- WO3 (space group Ima2): r2SCAN+U computed lowest direct bandgap 1.33 eV [experiment: WO3 (P21/c): smallest direct gap = 3.5 eV (direct optical gap, photoelectrochemical)]
- NbTc2Ge (space group Cmcm): DFT-r2SCAN phonon-limited resistivity at 300 K along the most conductive direction (r2SCAN) 26.52 μΩ cm
- LiSi8 (space group P-43m): DFT-r2SCAN net magnetic moment μ 0.00 μB per atom
- TiO(SeO4) (space group C2/c): r2SCAN+rVV10 formation energy -1.79 eV atom⁻¹
- TiCuAl2 (space group P4/mmm): DFT-r2SCAN mass density 4.75 g/cm³, energy above the convex hull of competing phases -13 meV atom⁻¹, cohesive energy 4.35 eV atom⁻¹, electronic density of states at the Fermi level N(EF) 0.43 per eV per atom
- cubic perovskite BaSnO3: the Wannier-Mott model (on r2SCAN's masses and permittivity) (remark: by the Wannier-Mott model) computed excitonic binding energy entering the optical bandgap 0.11 eV
- Ra2SnO4 (space group I4/mmm): DFT-r2SCAN electron density-of-states effective mass 0.32 m_e, effective electron mass mn* in the direction of lowest mass 0.32 m_e, heaviest principal electron mass 0.33 m_e, energy separation to the next conduction band at the CBM 1.66 eV, m*_DOS,h 4.18 m_e, lowest hole effective mass in any crystal direction 1.25 m_e
- Cs2TeO4 (space group C2/m): DFT-r2SCAN electronic contribution to the dielectric constant 2.65, lowest optical phonon frequency ω_opt(Γ) 33 cm⁻¹, ω_max(Γ) with LO–TO splitting 818 cm⁻¹
- cubic perovskite RbMgF3: DFT-HSE06 computed lowest direct bandgap 9.60 eV, mass density 4.07 g/cm³, energy above the convex hull of competing phases -10 meV atom⁻¹
- Na2Al2O(BO3)2 (space group P-31c): DFT-r2SCAN (remark: without LO-TO splitting) highest optical phonon frequency at Γ 1285 cm⁻¹
- NaAu(SH)2 (space group P-1): r2SCAN+rVV10 mass density 4.25 g/cm³, cohesive energy 3.07 eV atom⁻¹
- GeP (space group Fm-3m), wavelength: 800, thickness: 10: DFT-PBEsol metric chroma (C*) 4, solar absorptance αs (flat surface) 20 %, daylight transmittance at a film thickness of 10 nm 11 %, hyperbolic window width ΔE 0.00 eV, 800 nm reflectivity contrast between light polarizations 0 points
- Ti2O3F (space group P4/mmm): DFT-r2SCAN computed band gap 0.00 eV
- AsPO4 (space group P2_1): DFT-HSE06 electronic contribution to the dielectric constant 3.08, lowest optical phonon frequency ω_opt(Γ) 58 cm⁻¹, ω_max(Γ) with LO–TO splitting 1267 cm⁻¹
- InSb-I, wavelength: 270, thickness: 10: DFT-r2SCAN solar absorptance αs (flat surface) 59 %, daylight transmittance at a film thickness of 10 nm 31 %, hyperbolic window width ΔE 0.00 eV, 270 nm reflectivity contrast between light polarizations 0 points
- YSbBr3Cl3 (space group R3): HSE06+D3 net magnetic moment μ 0.00 μB per atom
- Bi(HCO2)3 (space group R3m): DFT-r2SCAN formation energy -1.01 eV atom⁻¹
- ZrCoGeH (space group P4/nmm): DFT-r2SCAN net magnetic moment μ 0.00 μB per atom
- Cs3Na2TaO5 (space group C2/c): an optimally tuned hybrid (PBE-based) tuned short-range Hartree–Fock exchange fraction 25.1 %, Wannier function spread (tuning orbital) 3.60 Å²
- MgTi3N4 (space group Pm-3m): DFT-r2SCAN lowest principal plasma energy 5.62 eV, solar absorptance αs (flat surface) 48 %, plasmonic FOM (−Re ε/Im ε) at 633 nm 0.00, 633 nm reflectivity 10 %, daylight transmittance at a film thickness of 10 nm 70 %, 633 nm reflectivity contrast between light polarizations 0 points
- SrHg2Al2 (space group I4/mmm): DFT-r2SCAN hyperbolic window width ΔE 0.00 eV, metric chroma (C*) 2, CIELAB lightness 83, CIE a* -1, b* (yellowness/blueness) 1, lowest principal plasma energy 5.20 eV
- CaAl2Si2 (space group P-3m1): DFT-r2SCAN lowest plasma frequency ωp along any direction 0.91 eV, maximum directional plasma frequency ωp,max 1.51 eV, root mean square Fermi velocity 3.92 10⁵ m/s, ρλ figure of merit 113.8 10⁻¹⁶ Ω m², (ρλ)_min (best transport axis) 93.1 10⁻¹⁶ Ω m², ρ0λ along the worst transport axis 205.1 10⁻¹⁶ Ω m²
- SrTlSb (space group Pnma): r2SCAN+rVV10 V/N 32.8 Å^3/atom
- Li3Cu (space group Fm-3m): DFT-r2SCAN formation energy 0.06 eV atom⁻¹